DFT results

[r²SCAN] grain boundary diffusion of Ni along the Σ5 (210)[001] symmetric tilt grain boundary in fcc Rh (remark: this method missed its lab check): migration energy of the Ni–vacancy pair on Rh sites along [001] = 1.23 eV, migration energy of the Ni–vacancy pair on Rh sites along [1-20] = 1.50 eV, Em(Ni_i) along [001], interstitial or interstitialcy = 1.28 eV, Em(Ni_i) along [1-20], interstitial or interstitialcy = 1.91 eV
[RPBE] nickel diffusion along the CSL heterointerface of Rh(111) and β-phase Si₃N₄(0001), 25:3 heterointerface supercell, azimuthal angle 30°, misfit strain of 2% and 2% accommodated in Si₃N₄ (remark: the same calculation in r2SCAN missed its lab check; an idealized interface): migration energy of the Ni–vacancy pair on Rh sites along [-101] = 1.80 eV, migration energy of the Ni–vacancy pair on Rh sites along [1-21] = 1.80 eV, Em(Ni_i) along [-101], interstitial or interstitialcy = 1.84 eV, Em(Ni_i) along [1-21], interstitial or interstitialcy = 1.84 eV